DFT results

formula  symmetry  method  remark  result
BaCa2Si6  Immm  r²SCAN  -  ΔHf -0.33 eV/atom
Ba2PuNbO6  C2/m, #12  r2SCAN shifted to the HSE06 gap  -  refractive index at 589 nm for light polarized along b 2.51; refractive index (589 nm, nearly ⊥ bc plane) 2.52; refractive index at 589 nm at 5° to the c axis 3.03
Pd8PtGe2  C2/m, #12  r²SCAN  -  Bader volume averaged over Pd sites 15.3 Å³; Bader volume averaged over Pt sites 18.0 Å³; Bader volume averaged over Ge sites 12.3 Å³
PdIn4  P4/mmm, #123  r²SCAN  metallic, and in good metals electrons carry most of the heat  ratio of bulk modulus to shear modulus 4.23; vl 3.20 km s⁻¹; transverse speed of sound 1.36 km s⁻¹; average speed of sound 1.53 km s⁻¹; Debye temperature θD 157 K; minimum lattice thermal conductivity κ_min 0.39 W/(m·K)
Sc2AlSi  Amm2, #38  r²SCAN  -  resistivity–mean free path product along the worst axis 49.3 ×10⁻¹⁶ Ω m²
V2In  I4/mmm, #139  r²SCAN  -  interband ε2 averaged over 800–2500 nm 13
YZnInS3  Cmcm, #63  r²SCAN  -  mh* (∥ c) 0.53 m₀; hole effective mass along a 0.81 m₀; b-axis hole effective mass 0.89 m₀
Ti3FeB7  Cmcm, #63  r²SCAN  -  unscreened Drude plasma energy 3.05 eV; lowest bare plasma energy over all polarisations 2.54 eV; lowest plasmon energy 23.19 eV; solar absorptivity of the opaque material 45 %; luminous transmittance of a 10 nm thick film 22 %; spectral width of the hyperbolic regime 0.00 eV
Rh3Pt7  C2/m, #12  r²SCAN  -  modulus of rigidity 94.6 GPa; modulus of elasticity 251 GPa; Poisson coefficient 0.33; crystal density 18.6 g/cc; hydrostatic bulk modulus 242 GPa; universal anisotropy factor AU 0.46
ErScO2Te  P21/m  r2SCAN shifted to the HSE06 gap  -  long-wavelength index of refraction 2.45; electronic part of the relative permittivity (εel) 5.98; real refractive index (589 nm) 2.59; zero-frequency electronic birefringence Δn(0) 0.156; optical anisotropy Δn (589 nm) 0.207; lowest photon energy with direct absorption coefficient α_dir ≥ 1 μm⁻¹ 3.19 eV
EuNi9Si2  I41/amd  r²SCAN  -  saturation magnetic polarisation Js 0.47 T; spin polarisation P(EF) 57 %
Ba3Zr2VO9  C2/m  r2SCAN+U shifted to the HSE06 gap  -  calculated offset of the absorption onset above the band gap 1.44 eV; lowest photon energy with direct absorption coefficient α_dir ≥ 10 μm⁻¹ 4.42 eV; direct-transition absorption coefficient α(589 nm) 0.00 per μm; ideal PCE at 0.5 μm absorber thickness (direct transitions only) 0.5 %
Mg4PdAu2  R-3m  r²SCAN  -  ΔHf -0.61 eV/atom
NaPtAtO6  P312, #149  r2SCAN shifted to the HSE06 gap  -  ordinary index no at 589 nm (E ⊥ c) 3.85; c-axis refractive index at 589 nm 2.26
Np3CmO8  P-1  r2SCAN+U  -  per-atom electron population of the occupied Np(6d) states 1.4; Np 6d-band center vs. VBM (occupied states) -4.56 eV; per-atom electron population of the occupied Np(5f) states 3.7; Np 5f-band center vs. VBM (occupied states) -1.56 eV; occupation number n_6d per Cm atom 1.1; centroid of the occupied Cm 6d PDOS (VBM set to zero) -3.87 eV
LaYPd4  Cmcm  r²SCAN  -  N(EF) 0.28 per eV per atom
C16H24N6O8  P-1, #2  r2SCAN+rVV10  -  ΔHf -0.42 eV/atom
La2Pt3AgZn4  P-4m2, #115  r²SCAN  -  N(EF) 0.53 per eV per atom
VNi2Ru  I-4m2, #119  r²SCAN  -  saturation magnetic polarisation Js 0.19 T; spin polarisation P(EF) -54 %
Sr2Au2Sn  Immm  r²SCAN  -  cell volume per atom 27.5 Å³/atom
SrNbIr2Al  I-4m2, #119  r²SCAN  -  per-atom electron population of the occupied Nb(4d) states 4.2; centroid of the occupied Nb 4d PDOS (EF = 0) -2.92 eV; per-atom electron population of the occupied Ir(5d) states 8.1; centroid of the occupied Ir 5d PDOS (EF = 0) -3.26 eV; per-atom electron population of the occupied Al(3p) states 2.2; centroid of the occupied Al 3p PDOS (EF = 0) -3.61 eV
La8Rh2IrPt  P2/m  r²SCAN  -  Drude plasma frequency 2.58 eV; root-mean-square Fermi velocity 3.11 ×10⁵ m/s; ρ0 × λ 24.8 ×10⁻¹⁶ Ω m²; minimum plasma frequency 2.11 eV; highest plasma frequency ωp in any direction 2.87 eV; ρλ product along the best axis 21.2 ×10⁻¹⁶ Ω m²
MnCu4In  P63mc, #186  r²SCAN  -  absolute value of the nuclear quadrupole coupling constant of indium 51.1 MHz; highest In NQR frequency 8.51 MHz
PdTi3S6  P-31c, #163  r²SCAN  -  resistivity–mean free path product along the worst axis 53.7 ×10⁻¹⁶ Ω m²